[r2SCAN+rVV10] Nb5Ni4P4 (niobium nickel phosphide) (No. 87): ρ = 7.95 g/cm³, formation energy with respect to competing phases = -60 meV/atom, cohesion energy = 6.15 eV per atom, electronic density of states at the Fermi level N(EF) = 0.41 per eV per atom
[r2SCAN] Li3ScBr6 (lithium scandium bromide) (No. 12): net magnetic moment μ = 0.00 μB per atom
[r2SCAN+rVV10] Mn3As2 (manganese arsenide) (No. 72): ρ = 5.13 g/cm³, formation energy with respect to competing phases = 4 meV/atom, cohesion energy = 3.71 eV per atom
[HSE06] Li2GaAlO4 (lithium gallium aluminum oxide) (No. 4): calculated bandgap = 5.99 eV
[r2SCAN] LiRhCuGe (lithium rhodium copper germanide) (No. 62): ρ = 8.11 g/cm³, cohesion energy = 4.07 eV per atom, electronic density of states at the Fermi level N(EF) = 0.35 per eV per atom
[r2SCAN+rVV10] KTlCl4 (potassium thallium chloride) (No. 88): min. optical phonon freq. = 34 cm⁻¹, highest zone-centre phonon wavenumber with the longitudinal-optical (LO) correction = 300 cm⁻¹, total bandwidth of hyperbolic dispersion = 67 cm⁻¹, lowest polar phonon frequency = 45 cm⁻¹
[r2SCAN+rVV10] Ca2NiIrN2 (calcium nickel iridium nitride) (No. 139): ρ = 6.43 g/cm³, formation energy with respect to competing phases = 17 meV/atom, cohesion energy = 5.20 eV per atom, electronic density of states at the Fermi level N(EF) = 0.44 per eV per atom
[HSE06] BaPbGa4O8 (barium lead gallium oxide) (No. 44): calculated bandgap = 4.77 eV